Simulation summary

## slab model of the orthorhombic Pca21 Hf0.5Zr0.5O2 (101) surface (free-standing, 8 cation layers), polar axis c, Hf and Zr in alternate planes, at +3% biaxial strain, with 1 × (OH⁻ added on the positive face and H⁺ added on the negative face) per 39 Å² cell
r2SCAN+rVV10 results
remark: not checked against measurements
interlayer separation Δz between cation planes 1 and 2 (plane 1 at the positive polar surface): 1.329 angstrom
interlayer separation Δz between cation planes 2 and 3 (plane 1 at the positive polar surface): 1.964 angstrom
interlayer separation Δz between cation planes 3 and 4 (plane 1 at the positive polar surface): 1.713 angstrom
interlayer separation Δz between cation planes 4 and 5 (plane 1 at the positive polar surface): 1.811 angstrom
interlayer separation Δz between cation planes 5 and 6 (plane 1 at the positive polar surface): 1.730 angstrom
interlayer separation Δz between cation planes 6 and 7 (plane 1 at the positive polar surface): 1.881 angstrom

## slab model of the orthorhombic Pca21 HfO2 (110) surface (free-standing, 8 cation layers), clean slab at -1.5% equibiaxial strain, polar axis along [001]
r2SCAN+rVV10 results
remark: not checked against measurements
out-of-plane distance between metal-ion layers 1 and 2, numbered from each free surface and averaged over the two: 1.342 angstrom
out-of-plane distance between metal-ion layers 2 and 3, numbered from each free surface and averaged over the two: 2.201 angstrom
out-of-plane distance between metal-ion layers 3 and 4, numbered from each free surface and averaged over the two: 1.523 angstrom
out-of-plane distance between metal-ion layers 4 and 5, numbered from each free surface and averaged over the two: 2.110 angstrom

## isolated TiO2(001) slab of 6 cation layers cleaved from bulk anatase (I41/amd), 2×2 slab model with a 57 Å² cross section, 6 HF added to each of its two faces
r2SCAN+rVV10 results
remark: not checked against measurements
out-of-plane distance between metal-ion layers 1 and 2, numbered from each free surface and averaged over the two: 2.388 angstrom
out-of-plane distance between metal-ion layers 2 and 3, numbered from each free surface and averaged over the two: 2.376 angstrom
out-of-plane distance between metal-ion layers 3 and 4, numbered from each free surface and averaged over the two: 2.383 angstrom

## slab model of the orthorhombic Pca21 ZrO2 (011) surface (free-standing, 8 cation layers), polarization along c, H2O adsorbed on both sides, 3 per side per 38 Å² surface cell
r2SCAN+rVV10 results
remark: not checked against measurements
interlayer separation Δz between cation planes 1 and 2 (plane 1 at the positive polar surface): 1.653 angstrom
interlayer separation Δz between cation planes 2 and 3 (plane 1 at the positive polar surface): 1.850 angstrom
interlayer separation Δz between cation planes 3 and 4 (plane 1 at the positive polar surface): 1.807 angstrom
interlayer separation Δz between cation planes 4 and 5 (plane 1 at the positive polar surface): 1.810 angstrom
interlayer separation Δz between cation planes 5 and 6 (plane 1 at the positive polar surface): 1.804 angstrom
interlayer separation Δz between cation planes 6 and 7 (plane 1 at the positive polar surface): 1.774 angstrom

## freestanding GaN thin film with (10-10) orientation and 6 cation layers derived from the wurtzite structure (P63mc), nothing adsorbed on either face
r2SCAN+rVV10 results
remark: not checked against measurements
out-of-plane distance between metal-ion layers 1 and 2, numbered from each free surface and averaged over the two: 2.683 angstrom
out-of-plane distance between metal-ion layers 2 and 3, numbered from each free surface and averaged over the two: 2.745 angstrom
out-of-plane distance between metal-ion layers 3 and 4, numbered from each free surface and averaged over the two: 2.751 angstrom

## a free-standing (101) film of 6 cation layers cut from rutile (P42/mnm) SnO2, with 1 HCl taken up on each face per 27 Å² cell
r2SCAN+rVV10 results
remark: not checked against measurements
out-of-plane distance between metal-ion layers 1 and 2, numbered from each free surface and averaged over the two: 2.636 angstrom
out-of-plane distance between metal-ion layers 2 and 3, numbered from each free surface and averaged over the two: 2.659 angstrom
out-of-plane distance between metal-ion layers 3 and 4, numbered from each free surface and averaged over the two: 2.651 angstrom

## a free-standing (100) film of 8 cation layers cut from rock salt (Fm-3m) MgO, at +2% biaxial strain, bare
r2SCAN+rVV10 results
remark: not checked against measurements
out-of-plane distance between metal-ion layers 1 and 2, numbered from each free surface and averaged over the two: 2.047 angstrom
out-of-plane distance between metal-ion layers 2 and 3, numbered from each free surface and averaged over the two: 2.077 angstrom
out-of-plane distance between metal-ion layers 3 and 4, numbered from each free surface and averaged over the two: 2.070 angstrom
out-of-plane distance between metal-ion layers 4 and 5, numbered from each free surface and averaged over the two: 2.072 angstrom

## freestanding Ga2O3 membrane with (-201) faces and 6 cation layers, taken from the β polymorph (C2/m), indices based on a 12.2 × 3.0 × 5.8 Å unit cell, 2×1 supercell, coverage of 1 H2O per 45 Å² on each side
r2SCAN+rVV10 results
remark: not checked against measurements
out-of-plane distance between metal-ion layers 1 and 2, numbered from each free surface and averaged over the two: 1.644 angstrom
out-of-plane distance between metal-ion layers 2 and 3, numbered from each free surface and averaged over the two: 2.918 angstrom
out-of-plane distance between metal-ion layers 3 and 4, numbered from each free surface and averaged over the two: 1.846 angstrom

## a free-standing (110) film of 12 cation layers cut from zinc blende (F-43m) AlN, indexed on a 4.4 × 4.4 × 4.4 Å cell, bare
r2SCAN+rVV10 results
remark: not checked against measurements
out-of-plane distance between metal-ion layers 1 and 2, numbered from each free surface and averaged over the two: 1.303 angstrom
out-of-plane distance between metal-ion layers 2 and 3, numbered from each free surface and averaged over the two: 1.603 angstrom
out-of-plane distance between metal-ion layers 3 and 4, numbered from each free surface and averaged over the two: 1.526 angstrom
out-of-plane distance between metal-ion layers 4 and 5, numbered from each free surface and averaged over the two: 1.548 angstrom
out-of-plane distance between metal-ion layers 5 and 6, numbered from each free surface and averaged over the two: 1.541 angstrom
out-of-plane distance between metal-ion layers 6 and 7, numbered from each free surface and averaged over the two: 1.543 angstrom

## a free-standing (11-20) film of 5 cation layers cut from wurtzite (P63mc) ZnO, bare
r2SCAN+rVV10 results
remark: not checked against measurements
out-of-plane distance between metal-ion layers 1 and 2, numbered from each free surface and averaged over the two: 1.354 angstrom
out-of-plane distance between metal-ion layers 2 and 3, numbered from each free surface and averaged over the two: 1.656 angstrom

## a free-standing (001) film of 3 cation layers cut from rutile (P42/mnm) GeO2, bare, held to its symmetry
r2SCAN+rVV10 results
remark: not checked against measurements; keeps its phase only while its symmetry is held
out-of-plane distance between metal-ion layers 1 and 2, numbered from each free surface and averaged over the two: 1.334 angstrom

## free-standing fluorite (Fm-3m) CeO2(110) slab with 8 cation layers, with 2 adsorbed H2O per face in a 42 Å² surface unit cell
r2SCAN+rVV10 results
remark: not checked against measurements
out-of-plane distance between metal-ion layers 1 and 2, numbered from each free surface and averaged over the two: 1.816 angstrom
out-of-plane distance between metal-ion layers 2 and 3, numbered from each free surface and averaged over the two: 1.964 angstrom
out-of-plane distance between metal-ion layers 3 and 4, numbered from each free surface and averaged over the two: 1.899 angstrom
out-of-plane distance between metal-ion layers 4 and 5, numbered from each free surface and averaged over the two: 1.934 angstrom

## unsupported ultrathin film of alpha-phase Al2O3 (corundum, R-3c) consisting of 12 cation layers parallel to (0001), indices based on a 4.8 × 4.8 × 13.0 Å unit cell, bare surfaces
r2SCAN+rVV10 results
remark: not checked against measurements
out-of-plane distance between metal-ion layers 1 and 2, numbered from each free surface and averaged over the two: 1.718 angstrom
out-of-plane distance between metal-ion layers 2 and 3, numbered from each free surface and averaged over the two: 2.230 angstrom
out-of-plane distance between metal-ion layers 3 and 4, numbered from each free surface and averaged over the two: 2.175 angstrom
out-of-plane distance between metal-ion layers 4 and 5, numbered from each free surface and averaged over the two: 2.157 angstrom
out-of-plane distance between metal-ion layers 5 and 6, numbered from each free surface and averaged over the two: 2.162 angstrom
out-of-plane distance between metal-ion layers 6 and 7, numbered from each free surface and averaged over the two: 2.162 angstrom